First-principles data

Formula & Case & Functional & Remark & Result \\
\hline
non-crystalline SiO$_{2}$ with 4.1 surface OH groups per square nanometer & reaction Ru(tmm)(CO)3 → Ru(tmm)(CO)2* + CO (Ru(tmm)(CO)3 = tricarbonyl(trimethylenemethane)ruthenium) at a full inhibitor layer of octylphosphonic acid (bound by OctPO3H2 + OH* → PC8H18O3* + H2O; 4.1 per nm²), less one molecule per cell,, cell footprint 1.45 nm² & rev-vdW-DF2//r²SCAN+rVV10 & not checked against measurements; one patch of a glass that a learned potential made; the reference layer relaxed to a lower form; the slab has a lower form & reaction energy (from the separated reactants to the adsorbed products) 1.81 eV \\
wz-CoO(0001) with 5.7 bridging OH nm⁻², as a model of the native oxide on cobalt & reaction MoO2Cl2 → MoO2Cl* + Cl* at a full inhibitor layer of aniline (bound by aniline + OH* → C6H6N* + H2O; 3.6 per nm²), cell footprint 1.40 nm² & r²SCAN+rVV10 & not checked against measurements & reaction energy (from the separated reactants to the adsorbed products) -1.87 eV \\
clean Mo(110) & reaction C5H13O2Si* + H2 → C5H14O2Si + H* at a full inhibitor layer of trimethoxy(propyl)silane (bound by Si(nPr)(OMe)3 → SiC5H13O2* + CH2O* + ½ H2; 2.0 per nm²), cell footprint 1.54 nm² & rev-vdW-DF2//r²SCAN+rVV10 & r2SCAN+rVV10 missed its lab check on layers' densities and losses & reaction energy (from the separated reactants to the adsorbed products) -0.48 eV; reaction energy (from the separated reactants to the separated products) 1.00 eV; desorption energy of the gaseous product 1.48 eV \\
bare TiN(100) & reaction MoO2(acac)2 → C10H13MoO6* + H* (by C-H scission, with the H going to the surface's N; MoO2(acac)2 = bis(acetylacetonato)dioxomolybdenum), 1.78 nm² cell & rev-vdW-DF2//r²SCAN+rVV10 & not checked against measurements & reaction energy (from the separated reactants to the adsorbed products) -3.87 eV \\